Computed values

When an In atom (neighbours O at 2.09, 2.15, 2.16, 2.21, 2.24 and 2.42 Å; nearest metal Ga at 3.06 Å; 4.04 Å from the defect) at an O vacancy holding one H (charge 0; as H on metal; the missing O was bonded to 1 In and 2 Zn; nearest metals Zn at 1.3 Å, Zn at 2.1 Å, In at 2.1 Å, Ga at 3.1 Å and Zn at 3.7 Å) in low-density amorphous InGaZnO₄ (5.53 g/cm³) is calculated with LAK on r²SCAN geometries (remark: a learned potential made the glass; it may ionize in a larger cell; this form is never the stable one in HSE06), the net s spin on the atom (in its PAW sphere) is 0.005 electrons, the net p spin on the atom (in its PAW sphere) is 0.001 electrons and the net d spin on the atom (in its PAW sphere) is 0.000 electrons.